{"formula": "ScPS4", "sg": "#2", "case": "-0.75% biaxial strain in the (001) plane", "xc": "rev-vdW-DF2", "effective mass of electrons [m₀]": 0.91}